Relaxed structures from a DFT study of these cases:
- tris(acetylacetonato)rhodium adsorbed on bare Cu(111)
- the reaction Rh(acac)3 → C15H20O6Rh* + H* (by C-H scission; Rh(acac)3 = tris(acetylacetonato)rhodium) on bare Cu(111)
- the reaction Rh(acac)3 → Rh(acac)2* + acac* (Rh(acac)3 = tris(acetylacetonato)rhodium) on bare Cu(111)

They can include metastable forms and reference structures, such as a clean host or a free molecule. Learned potentials proposed many of the starting structures, and made any amorphous part.

A slab (C15Cu108H21O6Rh), relaxed in r2SCAN+rVV10 with the first 54 atoms held:
151
Lattice="13.0813 0 0 -6.5407 11.3288 0 0 0 30" pbc="T T F"
Cu 2.907 0 6
Cu 7.267 0 6
Cu 11.628 0 6
Cu 0.727 1.259 6
Cu 5.087 1.259 6
Cu 9.448 1.259 6
Cu -1.454 2.518 6
Cu 2.907 2.518 6
Cu 7.267 2.518 6
Cu 0.727 3.776 6
Cu 5.087 3.776 6
Cu 9.448 3.776 6
Cu -1.454 5.035 6
Cu 2.907 5.035 6
Cu 7.267 5.035 6
Cu -3.634 6.294 6
Cu 0.727 6.294 6
Cu 5.087 6.294 6
Cu -1.454 7.552 6
Cu 2.907 7.552 6
Cu 7.267 7.552 6
Cu -3.634 8.811 6
Cu 0.727 8.811 6
Cu 5.087 8.811 6
Cu -5.814 10.07 6
Cu -1.454 10.07 6
Cu 2.907 10.07 6
Cu 1.454 0 8.056
Cu 5.814 0 8.056
Cu 10.174 0 8.056
Cu -0.727 1.259 8.056
Cu 3.634 1.259 8.056
Cu 7.994 1.259 8.056
Cu 1.454 2.518 8.056
Cu 5.814 2.518 8.056
Cu 10.174 2.518 8.056
Cu -0.727 3.776 8.056
Cu 3.634 3.776 8.056
Cu 7.994 3.776 8.056
Cu -2.907 5.035 8.056
Cu 1.454 5.035 8.056
Cu 5.814 5.035 8.056
Cu -0.727 6.294 8.056
Cu 3.634 6.294 8.056
Cu 7.994 6.294 8.056
Cu -2.907 7.552 8.056
Cu 1.454 7.552 8.056
Cu 5.814 7.552 8.056
Cu -5.087 8.811 8.056
Cu -0.727 8.811 8.056
Cu 3.634 8.811 8.056
Cu -2.907 10.07 8.056
Cu 1.454 10.07 8.056
Cu 5.814 10.07 8.056
Cu 4.363 0 10.109
Cu 8.719 0.001 10.1
Cu 2.178 1.258 10.096
Cu 6.536 1.256 10.11
Cu 10.902 1.257 10.099
Cu -0.002 2.517 10.097
Cu 4.363 2.509 10.108
Cu 8.723 2.516 10.096
Cu -2.179 3.775 10.098
Cu 2.178 3.775 10.094
Cu 6.54 3.776 10.096
Cu -0.002 5.031 10.096
Cu 4.359 5.034 10.094
Cu 8.722 5.034 10.098
Cu -2.18 6.293 10.101
Cu 2.179 6.292 10.098
Cu 6.54 6.293 10.095
Cu 8.72 7.548 10.097
Cu -0.001 7.553 10.102
Cu 4.36 7.552 10.097
Cu -2.18 8.809 10.1
Cu 2.178 8.811 10.102
Cu 6.541 8.808 10.095
Cu -4.362 10.067 10.096
Cu 0 10.07 10.103
Cu 4.36 10.07 10.099
Cu 6.539 11.327 10.098
Cu 0.721 1.258 12.13
Cu 9.45 1.258 12.136
Cu 2.902 2.518 12.129
Cu 7.272 2.52 12.123
Cu 11.626 2.516 12.138
Cu 0.725 3.773 12.136
Cu 5.084 3.778 12.126
Cu 9.451 3.777 12.131
Cu -1.455 5.032 12.138
Cu 2.907 5.027 12.13
Cu 7.268 5.039 12.128
Cu 0.721 6.286 12.125
Cu 5.089 6.289 12.132
Cu 9.446 6.291 12.139
Cu -1.457 7.548 12.143
Cu 2.908 7.55 12.125
Cu 7.266 7.551 12.137
Cu -3.637 8.804 12.128
Cu 0.722 8.81 12.143
Cu 5.089 8.81 12.132
Cu -1.454 10.062 12.138
Cu 2.908 10.073 12.134
Cu 7.261 10.065 12.13
Cu -3.643 11.326 12.122
Cu 0.73 11.324 12.144
Cu 5.086 11.327 12.139
Cu 5.089 1.252 12.179
H 3.011 7.936 14.391
H 2.679 0.575 14.647
H 6.366 3.326 14.733
H 7.994 2.601 14.762
H -3.712 10.132 14.82
H 4.594 1.857 14.857
H 1.665 6.903 14.893
C 5.167 1.071 15.334
C 7.06 2.723 15.319
C 2.536 7.448 15.259
C -3.519 11.096 15.297
C -2.064 11.216 15.645
C 6.499 1.378 15.672
H 3.263 6.758 15.685
O 0.998 9.064 15.955
H 7.309 3.251 16.243
C 2.111 8.511 16.227
O -1.592 10.203 16.249
H -4.101 11.119 16.223
O 7.309 0.629 16.299
H 3.895 8.259 17.333
C 2.969 8.814 17.292
Rh 0.135 10.319 17.255
O -0.406 8.665 18.227
C 2.765 9.771 18.289
O 1.725 10.486 18.448
O 5.748 0.268 18.476
H -2.008 6.762 19.019
C -1.182 8.709 19.233
H 4.705 9.378 19.158
H 4.153 11.066 19.244
C 3.841 10.022 19.306
C -1.504 11.188 19.448
H 3.782 1.575 19.561
C -1.526 7.359 19.796
C -1.718 9.858 19.829
H -0.607 6.841 20.074
C 4.387 0.964 20.233
H 3.435 9.867 20.307
H 5.162 1.613 20.645
H -2.181 7.427 20.661
H -2.361 9.701 20.682
H 3.765 0.587 21.041

A slab (C15Cu108H21O6Rh), relaxed in r2SCAN+rVV10 with the first 54 atoms held:
151
Lattice="13.0813 0 0 -6.5407 11.3288 0 0 0 30" pbc="T T F"
Cu 2.907 0 6
Cu 7.267 0 6
Cu 11.628 0 6
Cu 0.727 1.259 6
Cu 5.087 1.259 6
Cu 9.448 1.259 6
Cu -1.454 2.518 6
Cu 2.907 2.518 6
Cu 7.267 2.518 6
Cu 0.727 3.776 6
Cu 5.087 3.776 6
Cu 9.448 3.776 6
Cu -1.454 5.035 6
Cu 2.907 5.035 6
Cu 7.267 5.035 6
Cu -3.634 6.294 6
Cu 0.727 6.294 6
Cu 5.087 6.294 6
Cu -1.454 7.552 6
Cu 2.907 7.552 6
Cu 7.267 7.552 6
Cu -3.634 8.811 6
Cu 0.727 8.811 6
Cu 5.087 8.811 6
Cu -5.814 10.07 6
Cu -1.454 10.07 6
Cu 2.907 10.07 6
Cu 1.454 0 8.056
Cu 5.814 0 8.056
Cu 10.174 0 8.056
Cu -0.727 1.259 8.056
Cu 3.634 1.259 8.056
Cu 7.994 1.259 8.056
Cu 1.454 2.518 8.056
Cu 5.814 2.518 8.056
Cu 10.174 2.518 8.056
Cu -0.727 3.776 8.056
Cu 3.634 3.776 8.056
Cu 7.994 3.776 8.056
Cu -2.907 5.035 8.056
Cu 1.454 5.035 8.056
Cu 5.814 5.035 8.056
Cu -0.727 6.294 8.056
Cu 3.634 6.294 8.056
Cu 7.994 6.294 8.056
Cu -2.907 7.552 8.056
Cu 1.454 7.552 8.056
Cu 5.814 7.552 8.056
Cu -5.087 8.811 8.056
Cu -0.727 8.811 8.056
Cu 3.634 8.811 8.056
Cu -2.907 10.07 8.056
Cu 1.454 10.07 8.056
Cu 5.814 10.07 8.056
Cu 0.001 0 10.12
Cu 2.175 1.257 10.109
Cu 6.542 1.255 10.099
Cu 10.898 1.258 10.104
Cu -0.005 2.508 10.115
Cu 4.363 2.512 10.096
Cu 8.72 2.516 10.099
Cu 2.184 3.772 10.091
Cu 6.54 3.768 10.094
Cu 10.902 3.77 10.103
Cu -0.002 5.038 10.087
Cu 4.363 5.028 10.09
Cu 8.722 5.033 10.091
Cu -2.178 6.297 10.088
Cu 2.181 6.293 10.095
Cu 6.539 6.287 10.086
Cu -4.355 7.558 10.103
Cu -0.001 7.557 10.092
Cu 4.359 7.551 10.097
Cu -2.183 8.814 10.105
Cu 2.179 8.809 10.099
Cu 6.537 8.818 10.104
Cu -4.366 10.067 10.122
Cu 0.001 10.069 10.098
Cu 4.356 10.07 10.097
Cu -2.182 11.327 10.099
Cu 2.178 11.326 10.097
Cu 2.918 0.001 12.138
Cu 5.092 1.257 12.138
Cu 9.435 1.255 12.136
Cu 2.92 2.519 12.13
Cu 7.265 2.512 12.142
Cu 0.732 3.787 12.091
Cu 5.09 3.773 12.138
Cu 9.441 3.774 12.138
Cu -1.46 5.039 12.118
Cu 2.914 5.039 12.121
Cu 7.267 5.02 12.117
Cu -3.626 6.283 12.118
Cu 0.727 6.305 12.119
Cu 5.08 6.286 12.12
Cu -1.45 7.548 12.135
Cu 7.261 7.538 12.09
Cu 2.903 7.551 12.14
Cu 0.725 8.812 12.14
Cu 5.07 8.808 12.131
Cu -1.446 10.07 12.135
Cu 2.898 10.067 12.138
Cu 0.725 11.326 12.141
Cu 5.072 11.323 12.136
Cu 0.736 1.253 12.177
Cu 11.613 2.51 12.162
Cu -3.623 8.812 12.169
Cu 7.255 10.069 12.174
H 1.309 3.968 14.333
H 6.683 7.315 14.344
H -0.329 4.574 14.752
H 8.322 6.705 14.752
O 0.889 1.556 14.949
C 0.454 3.861 15.011
C 7.544 7.421 15.015
O 7.115 9.726 14.962
C -0.026 2.447 15.064
H -3.012 8.25 15.14
C -5.052 8.834 15.06
H -1.392 11.3 15.052
H 2.876 11.309 15.083
H 11.015 3.023 15.176
C 11.699 2.192 15.295
C -3.69 9.085 15.265
H -1.125 9.579 15.377
H 9.138 1.687 15.457
C -3.133 10.294 15.717
C -1.645 10.471 15.721
C 9.669 0.791 15.773
C 11.155 0.981 15.759
H 0.829 4.092 16.015
H 7.174 7.194 16.023
O 11.822 0.004 16.227
Rh -5.794 11.308 16.203
O -3.787 11.28 16.185
H -1.307 10.747 16.722
H 9.342 0.485 16.769
O 0.828 1.462 17.541
O 7.245 9.836 17.553
C 0.86 1.239 18.792
C -5.787 10.066 18.803
H 1.819 3.058 19.335
H 0.066 3.11 19.418
H 8.093 8.178 19.367
H 6.341 8.275 19.439
C -5.71 11.319 19.421
C 0.937 2.486 19.626
C 7.26 8.825 19.648
H -5.675 11.322 20.501
H 0.979 2.269 20.691
H 7.316 9.047 20.711

A slab (C15Cu108H21O6Rh), relaxed in r2SCAN+rVV10 with the first 54 atoms held:
151
Lattice="13.0813 0 0 -6.5407 11.3288 0 0 0 30" pbc="T T F"
Cu 2.907 0 6
Cu 7.267 0 6
Cu 11.628 0 6
Cu 0.727 1.259 6
Cu 5.087 1.259 6
Cu 9.448 1.259 6
Cu -1.454 2.518 6
Cu 2.907 2.518 6
Cu 7.267 2.518 6
Cu 0.727 3.776 6
Cu 5.087 3.776 6
Cu 9.448 3.776 6
Cu -1.454 5.035 6
Cu 2.907 5.035 6
Cu 7.267 5.035 6
Cu -3.634 6.294 6
Cu 0.727 6.294 6
Cu 5.087 6.294 6
Cu -1.454 7.552 6
Cu 2.907 7.552 6
Cu 7.267 7.552 6
Cu -3.634 8.811 6
Cu 0.727 8.811 6
Cu 5.087 8.811 6
Cu -5.814 10.07 6
Cu -1.454 10.07 6
Cu 2.907 10.07 6
Cu 1.454 0 8.056
Cu 5.814 0 8.056
Cu 10.174 0 8.056
Cu -0.727 1.259 8.056
Cu 3.634 1.259 8.056
Cu 7.994 1.259 8.056
Cu 1.454 2.518 8.056
Cu 5.814 2.518 8.056
Cu 10.174 2.518 8.056
Cu -0.727 3.776 8.056
Cu 3.634 3.776 8.056
Cu 7.994 3.776 8.056
Cu -2.907 5.035 8.056
Cu 1.454 5.035 8.056
Cu 5.814 5.035 8.056
Cu -0.727 6.294 8.056
Cu 3.634 6.294 8.056
Cu 7.994 6.294 8.056
Cu -2.907 7.552 8.056
Cu 1.454 7.552 8.056
Cu 5.814 7.552 8.056
Cu -5.087 8.811 8.056
Cu -0.727 8.811 8.056
Cu 3.634 8.811 8.056
Cu -2.907 10.07 8.056
Cu 1.454 10.07 8.056
Cu 5.814 10.07 8.056
Cu 4.357 -0.001 10.094
Cu 2.181 1.256 10.096
Cu 6.539 1.259 10.094
Cu 10.901 1.257 10.098
Cu 0.002 2.519 10.104
Cu 4.359 2.517 10.098
Cu 8.722 2.517 10.094
Cu -2.18 3.776 10.098
Cu 2.18 3.778 10.11
Cu 6.54 3.777 10.098
Cu 0.002 5.033 10.11
Cu 4.357 5.036 10.105
Cu 8.722 5.037 10.094
Cu -2.183 6.293 10.096
Cu 2.178 6.292 10.11
Cu 6.54 6.294 10.097
Cu 0 7.548 10.105
Cu -4.361 7.552 10.1
Cu 4.36 7.554 10.097
Cu -2.182 8.81 10.097
Cu 2.18 8.81 10.099
Cu 6.541 8.811 10.1
Cu -4.361 10.068 10.1
Cu -0.002 10.069 10.098
Cu 4.361 10.067 10.094
Cu -6.54 11.327 10.097
Cu 2.179 11.326 10.095
Cu 7.266 0.003 12.129
Cu 0.73 1.251 12.129
Cu 5.087 1.251 12.128
Cu 9.443 1.254 12.129
Cu 2.904 2.51 12.134
Cu 7.271 2.514 12.129
Cu 11.624 2.516 12.126
Cu 5.088 3.772 12.126
Cu 9.441 3.777 12.129
Cu -1.459 5.038 12.134
Cu 7.271 5.037 12.127
Cu 5.09 6.299 12.129
Cu 9.445 6.293 12.139
Cu -1.462 7.551 12.13
Cu 2.913 7.552 12.135
Cu 7.267 7.552 12.139
Cu -3.636 8.81 12.139
Cu 0.727 8.813 12.127
Cu 5.088 8.811 12.14
Cu -1.46 10.07 12.128
Cu 2.911 10.073 12.13
Cu 7.267 10.067 12.139
Cu -3.634 11.325 12.139
Cu 5.088 11.321 12.128
Cu 0.727 3.774 12.157
Cu 2.906 5.035 12.157
Cu 0.725 6.291 12.158
H 11.228 2.858 14.353
H 5.009 3.245 14.36
H 1.221 8.998 14.36
H -0.648 1.689 14.912
H 5.397 4.887 14.9
H -0.392 8.531 14.92
C 11.668 2.388 15.249
C 5.184 3.876 15.249
C 0.596 8.845 15.256
O 0.376 3.808 15.75
O 3.057 4.713 15.748
H 10.867 1.857 15.761
H 6.048 3.465 15.769
O 0.934 6.583 15.751
H 0.535 9.801 15.773
C -0.8 3.463 16.095
C 3.945 3.866 16.092
C 1.224 7.774 16.097
Rh 1.457 5.033 16.912
C 3.861 2.929 17.129
C -1.565 3.999 17.138
C 2.079 8.167 17.134
H 4.703 2.259 17.234
H 10.516 3.604 17.247
H 2.239 9.231 17.242
C 2.808 2.755 18.031
C -1.186 4.996 18.041
C 2.756 7.339 18.034
O 1.762 3.473 18.117
O -0.042 5.545 18.123
O 2.657 6.074 18.117
H 1.987 1.003 18.912
H 3.765 1.033 18.922
H 9.932 5.014 18.947
H -2.299 6.576 18.928
H 4.691 7.513 18.898
H 3.762 9.028 18.934
C 2.868 1.637 19.032
C -2.181 5.498 19.049
C 3.699 7.948 19.033
H 2.829 2.054 20.04
H 3.369 7.69 20.041
H -1.79 5.327 20.053

A slab (C15Cu108H21O6Rh), relaxed in r2SCAN+rVV10 with the first 54 atoms held:
151
Lattice="13.0813 0 0 -6.5407 11.3288 0 0 0 30" pbc="T T F"
Cu 2.907 0 6
Cu 7.267 0 6
Cu 11.628 0 6
Cu 0.727 1.259 6
Cu 5.087 1.259 6
Cu 9.448 1.259 6
Cu -1.454 2.518 6
Cu 2.907 2.518 6
Cu 7.267 2.518 6
Cu 0.727 3.776 6
Cu 5.087 3.776 6
Cu 9.448 3.776 6
Cu -1.454 5.035 6
Cu 2.907 5.035 6
Cu 7.267 5.035 6
Cu -3.634 6.294 6
Cu 0.727 6.294 6
Cu 5.087 6.294 6
Cu -1.454 7.552 6
Cu 2.907 7.552 6
Cu 7.267 7.552 6
Cu -3.634 8.811 6
Cu 0.727 8.811 6
Cu 5.087 8.811 6
Cu -5.814 10.07 6
Cu -1.454 10.07 6
Cu 2.907 10.07 6
Cu 1.454 0 8.056
Cu 5.814 0 8.056
Cu 10.174 0 8.056
Cu -0.727 1.259 8.056
Cu 3.634 1.259 8.056
Cu 7.994 1.259 8.056
Cu 1.454 2.518 8.056
Cu 5.814 2.518 8.056
Cu 10.174 2.518 8.056
Cu -0.727 3.776 8.056
Cu 3.634 3.776 8.056
Cu 7.994 3.776 8.056
Cu -2.907 5.035 8.056
Cu 1.454 5.035 8.056
Cu 5.814 5.035 8.056
Cu -0.727 6.294 8.056
Cu 3.634 6.294 8.056
Cu 7.994 6.294 8.056
Cu -2.907 7.552 8.056
Cu 1.454 7.552 8.056
Cu 5.814 7.552 8.056
Cu -5.087 8.811 8.056
Cu -0.727 8.811 8.056
Cu 3.634 8.811 8.056
Cu -2.907 10.07 8.056
Cu 1.454 10.07 8.056
Cu 5.814 10.07 8.056
Cu 4.358 -0.001 10.098
Cu 2.181 1.256 10.097
Cu 6.535 1.253 10.093
Cu 10.903 1.261 10.104
Cu -0.001 2.514 10.104
Cu 4.36 2.515 10.099
Cu 8.716 2.512 10.088
Cu -2.172 3.774 10.116
Cu 2.179 3.771 10.097
Cu 6.538 3.775 10.095
Cu -0.003 5.034 10.121
Cu 4.359 5.033 10.096
Cu 8.719 5.039 10.091
Cu -2.179 6.288 10.109
Cu 2.173 6.286 10.105
Cu 6.542 6.298 10.09
Cu 0.002 7.547 10.12
Cu -4.36 7.555 10.096
Cu 4.364 7.553 10.087
Cu -2.181 8.809 10.099
Cu 2.171 8.811 10.102
Cu 6.545 8.813 10.094
Cu -4.361 10.07 10.099
Cu -0.004 10.065 10.103
Cu 4.358 10.07 10.092
Cu 2.173 11.327 10.088
Cu 6.539 11.327 10.099
Cu 7.265 0.002 12.137
Cu 0.732 1.247 12.135
Cu 9.443 1.248 12.118
Cu 5.083 1.254 12.14
Cu 2.909 2.509 12.137
Cu 7.253 2.508 12.119
Cu 0.735 3.764 12.136
Cu 5.086 3.77 12.139
Cu 9.431 3.772 12.092
Cu 2.914 5.02 12.132
Cu 7.256 5.036 12.121
Cu 5.093 6.289 12.12
Cu 9.436 6.301 12.131
Cu -1.464 7.559 12.138
Cu 2.917 7.552 12.093
Cu 7.264 7.553 12.137
Cu -3.639 8.813 12.138
Cu 5.096 8.816 12.119
Cu -5.813 10.068 12.141
Cu -1.462 10.073 12.136
Cu 2.907 10.079 12.119
Cu -3.635 11.325 12.14
Cu 5.088 11.321 12.139
Cu -1.444 2.505 12.163
Cu -1.458 5.043 12.176
Cu 0.729 6.282 12.177
Cu 0.716 8.817 12.162
H 8.984 4.137 14.338
H 3.352 7.193 14.338
H 9.285 2.414 14.748
H 3.043 8.91 14.76
H 1.828 1.832 15.023
C 9.506 3.448 15.014
O -1.806 4.988 14.968
O 1.071 6.324 14.977
C 2.83 7.874 15.021
H -2.551 9.475 15.011
C -2.112 3.747 15.071
C 1.369 7.566 15.085
H 11.5 1.694 15.168
H 0.828 9.615 15.192
C -1.208 2.702 15.293
C 0.461 8.604 15.316
H 0.512 0.736 15.466
H -1.262 10.565 15.536
C 1.028 1.652 15.749
C 0.115 2.84 15.748
C -0.861 8.457 15.773
C -1.782 9.639 15.774
H 9.114 3.651 16.018
H 3.23 7.667 16.021
O 0.63 3.906 16.214
Rh -0.367 5.647 16.221
O -1.367 7.386 16.237
H 1.497 1.541 16.728
H -2.289 9.718 16.736
O -1.67 4.939 17.561
O 0.936 6.337 17.569
C -1.465 5.028 18.812
C 0.743 6.209 18.82
H 10.389 3.386 19.383
H 9.58 4.945 19.415
C -0.356 5.605 19.44
H 2.788 6.313 19.398
H 1.943 7.852 19.437
C 10.517 4.437 19.648
C 1.842 6.789 19.664
H -0.351 5.588 20.52
H -2.363 4.52 20.714
H 1.658 6.662 20.727

A slab (C15Cu108H21O6Rh), relaxed in r2SCAN+rVV10 with the first 54 atoms held:
151
Lattice="13.0813 0 0 -6.5407 11.3288 0 0 0 30" pbc="T T F"
Cu 2.907 0 6
Cu 7.267 0 6
Cu 11.628 0 6
Cu 0.727 1.259 6
Cu 5.087 1.259 6
Cu 9.448 1.259 6
Cu -1.454 2.518 6
Cu 2.907 2.518 6
Cu 7.267 2.518 6
Cu 0.727 3.776 6
Cu 5.087 3.776 6
Cu 9.448 3.776 6
Cu -1.454 5.035 6
Cu 2.907 5.035 6
Cu 7.267 5.035 6
Cu -3.634 6.294 6
Cu 0.727 6.294 6
Cu 5.087 6.294 6
Cu -1.454 7.552 6
Cu 2.907 7.552 6
Cu 7.267 7.552 6
Cu -3.634 8.811 6
Cu 0.727 8.811 6
Cu 5.087 8.811 6
Cu -5.814 10.07 6
Cu -1.454 10.07 6
Cu 2.907 10.07 6
Cu 1.454 0 8.056
Cu 5.814 0 8.056
Cu 10.174 0 8.056
Cu -0.727 1.259 8.056
Cu 3.634 1.259 8.056
Cu 7.994 1.259 8.056
Cu 1.454 2.518 8.056
Cu 5.814 2.518 8.056
Cu 10.174 2.518 8.056
Cu -0.727 3.776 8.056
Cu 3.634 3.776 8.056
Cu 7.994 3.776 8.056
Cu -2.907 5.035 8.056
Cu 1.454 5.035 8.056
Cu 5.814 5.035 8.056
Cu -0.727 6.294 8.056
Cu 3.634 6.294 8.056
Cu 7.994 6.294 8.056
Cu -2.907 7.552 8.056
Cu 1.454 7.552 8.056
Cu 5.814 7.552 8.056
Cu -5.087 8.811 8.056
Cu -0.727 8.811 8.056
Cu 3.634 8.811 8.056
Cu -2.907 10.07 8.056
Cu 1.454 10.07 8.056
Cu 5.814 10.07 8.056
Cu 4.36 0.001 10.104
Cu 2.178 1.258 10.097
Cu 6.538 1.258 10.108
Cu 10.901 1.256 10.097
Cu 0 2.514 10.094
Cu 4.361 2.517 10.108
Cu 8.718 2.514 10.103
Cu 2.181 3.775 10.1
Cu 6.541 3.773 10.108
Cu 10.901 3.774 10.098
Cu 0.001 5.034 10.094
Cu 4.362 5.033 10.103
Cu 8.719 5.032 10.1
Cu -2.182 6.291 10.094
Cu 2.18 6.293 10.098
Cu 6.542 6.294 10.098
Cu -0.002 7.553 10.094
Cu 4.361 7.552 10.098
Cu 8.718 7.551 10.095
Cu -2.182 8.81 10.098
Cu 2.181 8.812 10.094
Cu 6.54 8.81 10.1
Cu -4.362 10.069 10.098
Cu -0.002 10.07 10.1
Cu 4.36 10.068 10.1
Cu 2.179 11.325 10.098
Cu 6.54 11.326 10.1
Cu 9.45 1.25 12.131
Cu 0.724 1.257 12.138
Cu -1.451 2.511 12.129
Cu 2.903 2.51 12.137
Cu 0.719 3.772 12.126
Cu 9.449 3.773 12.126
Cu -1.451 5.035 12.129
Cu 2.905 5.035 12.127
Cu 7.262 5.037 12.139
Cu -3.635 6.295 12.127
Cu 0.721 6.294 12.129
Cu 5.09 6.297 12.132
Cu -1.456 7.544 12.128
Cu 2.907 7.556 12.129
Cu 7.267 7.551 12.14
Cu -3.641 8.807 12.13
Cu 0.729 8.805 12.126
Cu 5.087 8.81 12.139
Cu -1.457 10.066 12.128
Cu 2.906 10.067 12.139
Cu 7.265 10.067 12.139
Cu -3.642 11.327 12.132
Cu 0.73 11.326 12.138
Cu 5.087 11.325 12.139
Cu 5.085 1.258 12.152
Cu 7.265 2.514 12.152
Cu 5.087 3.774 12.15
H 9.698 3.232 14.379
H 3.238 5.471 14.353
H -2.022 10.061 14.376
H 2.235 4.128 14.923
H 9.027 4.774 14.926
H -0.349 9.887 14.928
C 9.473 3.84 15.271
C 2.831 4.98 15.254
C -1.382 9.965 15.27
O 5.72 0.847 15.783
O 7.283 3.197 15.775
O 4.461 3.384 15.771
H 10.418 4.035 15.777
H 2.202 5.709 15.762
H -1.683 9.054 15.785
C 8.501 3.088 16.129
C 3.978 4.515 16.1
C -1.556 11.191 16.115
Rh 5.818 2.481 16.939
C 4.422 5.359 17.126
C -2.509 11.157 17.14
C 9.006 2.328 17.191
H 3.912 6.307 17.217
H -3.073 10.239 17.237
H 10.081 2.333 17.314
C 3.724 0.849 18.044
C 5.455 5.114 18.035
C 8.278 1.55 18.095
O 4.309 1.974 18.142
O 6.132 4.043 18.138
O 7.012 1.451 18.16
H 1.857 1.428 18.883
H 6.89 6.44 18.873
H 5.23 7.072 18.923
H -4.401 11.001 18.929
C 2.608 0.649 19.03
H 10.088 0.831 19.037
C 5.841 6.179 19.022
H 2.182 11.019 19.026
C 9.008 0.738 19.128
H 2.998 0.766 20.042
H 5.749 5.781 20.034
H 8.697 1.062 20.123

A slab (C15Cu108H21O6Rh), relaxed in r2SCAN+rVV10 with the first 54 atoms held:
151
Lattice="13.0813 0 0 -6.5407 11.3288 0 0 0 30" pbc="T T F"
Cu 2.907 0 6
Cu 7.267 0 6
Cu 11.628 0 6
Cu 0.727 1.259 6
Cu 5.087 1.259 6
Cu 9.448 1.259 6
Cu -1.454 2.518 6
Cu 2.907 2.518 6
Cu 7.267 2.518 6
Cu 0.727 3.776 6
Cu 5.087 3.776 6
Cu 9.448 3.776 6
Cu -1.454 5.035 6
Cu 2.907 5.035 6
Cu 7.267 5.035 6
Cu -3.634 6.294 6
Cu 0.727 6.294 6
Cu 5.087 6.294 6
Cu -1.454 7.552 6
Cu 2.907 7.552 6
Cu 7.267 7.552 6
Cu -3.634 8.811 6
Cu 0.727 8.811 6
Cu 5.087 8.811 6
Cu -5.814 10.07 6
Cu -1.454 10.07 6
Cu 2.907 10.07 6
Cu 1.454 0 8.056
Cu 5.814 0 8.056
Cu 10.174 0 8.056
Cu -0.727 1.259 8.056
Cu 3.634 1.259 8.056
Cu 7.994 1.259 8.056
Cu 1.454 2.518 8.056
Cu 5.814 2.518 8.056
Cu 10.174 2.518 8.056
Cu -0.727 3.776 8.056
Cu 3.634 3.776 8.056
Cu 7.994 3.776 8.056
Cu -2.907 5.035 8.056
Cu 1.454 5.035 8.056
Cu 5.814 5.035 8.056
Cu -0.727 6.294 8.056
Cu 3.634 6.294 8.056
Cu 7.994 6.294 8.056
Cu -2.907 7.552 8.056
Cu 1.454 7.552 8.056
Cu 5.814 7.552 8.056
Cu -5.087 8.811 8.056
Cu -0.727 8.811 8.056
Cu 3.634 8.811 8.056
Cu -2.907 10.07 8.056
Cu 1.454 10.07 8.056
Cu 5.814 10.07 8.056
Cu 2.201 1.278 10.116
Cu 6.552 1.252 10.1
Cu 10.887 1.27 10.13
Cu -0.022 2.515 10.12
Cu 4.353 2.521 10.111
Cu 8.734 2.506 10.102
Cu -2.172 3.772 10.103
Cu 2.178 3.756 10.101
Cu 6.539 3.78 10.073
Cu 0.004 5.036 10.088
Cu 4.356 5.038 10.113
Cu 8.715 5.046 10.076
Cu -2.182 6.298 10.09
Cu 2.173 6.294 10.096
Cu 6.518 6.296 10.117
Cu 4.352 7.539 10.124
Cu -4.357 7.556 10.082
Cu -0.008 7.557 10.086
Cu -2.176 8.811 10.09
Cu 2.185 8.814 10.115
Cu 6.531 8.807 10.096
Cu -4.353 10.066 10.079
Cu 0.015 10.092 10.123
Cu 4.352 10.064 10.091
Cu -6.524 11.327 10.067
Cu -2.176 11.326 10.084
Cu 8.732 0.001 10.18
Cu 5.084 1.234 12.093
Cu 0.74 1.25 12.099
Cu 7.257 2.556 12.065
Cu 0.705 3.786 12.12
Cu 5.127 3.753 12.139
Cu 9.432 3.838 12.076
Cu 2.84 5.026 12.107
Cu 7.289 5.043 12.127
Cu -1.457 5.069 12.118
Cu -3.631 6.31 12.132
Cu 0.69 6.297 12.129
Cu 2.852 7.508 12.138
Cu 7.299 7.548 12.117
Cu -1.467 7.556 12.14
Cu -3.63 8.806 12.134
Cu 0.692 8.794 12.118
Cu 5.147 8.786 12.111
Cu -5.782 10.063 12.108
Cu -1.474 10.055 12.135
Cu -3.623 11.305 12.102
Cu 5.153 11.319 12.05
Cu 9.464 1.265 12.216
Cu -1.413 2.554 12.22
Cu 5.086 6.243 12.202
Cu 2.932 10.049 12.17
Cu 0.681 11.302 12.232
Cu 2.912 2.51 12.252
O 3.835 8.99 13.788
O 8.135 0.733 13.923
O 10.523 2.123 13.899
Rh 3.938 4.469 14.214
O 4.641 6.397 14.228
O 3.119 2.633 14.357
H 1.169 0.771 14.572
H 5.041 11.27 14.625
H 2.774 0.104 14.797
H 5.797 1.97 14.797
H -2.151 4.622 14.848
C 4.555 9.221 14.837
C 7.854 1.496 14.913
C 10.036 2.708 14.931
H 7.051 5.558 14.964
C 5.432 6.899 15.114
C 2.026 0.755 15.261
C 2.571 2.138 15.413
C 5.372 8.258 15.439
C 4.539 10.619 15.356
H 3.511 10.979 15.419
H 6.128 0.372 15.467
C 6.467 1.41 15.467
C 8.768 2.416 15.451
C 10.88 3.777 15.548
H -1.177 3.415 15.668
C 6.436 6.002 15.759
H 1.708 0.332 16.212
O 3.537 4.86 16.175
H 6.018 8.599 16.237
H 8.444 2.987 16.312
H 5.935 5.18 16.272
H 5.038 10.717 16.318
H 6.385 1.842 16.464
H 10.489 4.128 16.501
H 7.08 6.541 16.453
C 2.461 2.788 16.641
C 2.918 4.076 16.958
H 1.97 2.237 17.431
C 2.671 4.627 18.336
H 2.008 5.491 18.257
H 3.611 4.983 18.759
H 2.224 3.893 19.002
